First-principles data

Calculations on Sr4SeTe3 (Cmmm) (+1.2% uniaxial deformation along [100]) with HSE06 hybrid DFT (remark: doubtful) yield an electron band mass of 0.35 mₑ. Calculations on FeRuP4 (P2/m) (+1% (001) biaxial strain) with rMS-RPBEl yield an electron band mass of 1.06 mₑ. With vdW-DF-C09, we obtain for PdRb2H6 (Fm-3m) ((001) biaxial strain, ε_∥ = +1%, ε_⊥ = 0) (remark: doubtful) an electron band mass of 0.88 mₑ. Calculations on MgPb3S4 (P4/mmm) (+2% (001) biaxial strain) with r2SCAN meta-GGA yield an electron band mass of 0.19 mₑ. Calculations on LaCuCdAs2 (P3m1) with HSE06 hybrid DFT yield an electron band mass of 0.26 mₑ. Calculations on NaScRuH6 (F-43m) with PBEsol+U+SOC yield an electron band mass of 0.76 mₑ. Calculations on Bi4MgSrO8 (Cm) with DFT-LDA yield an electron band mass of 0.60 mₑ. Calculations on SnPbCd2Br4I4 (P-1) (+0.75% biaxial strain in the (100) plane) with r2SCAN+rVV10+SOC yield an electron band mass of 0.63 mₑ.